1. Sc4C5 (scandium carbide) (space group Pbam), (211) slab: DFT-r2SCAN surface energy γ 1.45 J m⁻²
2. Ni2FeTi3(PO4)6 (space group R3): r2SCAN+U (remark: without scattering by spins) r2SCAN+U phonon thermal conductivity in the a direction at 300 K from Boltzmann transport theory 2.62 W/m·K, κ_lat,b (300 K, BTE, r²SCAN+U) 2.62 W/m·K, κph ∥ c (300 K, BTE, r2SCAN with Hubbard U) 2.26 W/m·K, largest principal value of the r2SCAN+U BTE lattice thermal conductivity tensor at 300 K 2.62 W/m·K, directionally averaged isotopically pure lattice thermal conductivity κ_lat at 300 K from the Boltzmann transport equation with r²SCAN+U 2.50 W/m·K